Ag5Sr2Zn12 (space group R-3m, No. 166) | r2SCAN meta-GGA | states at the Fermi level: 0.38 per eV per atom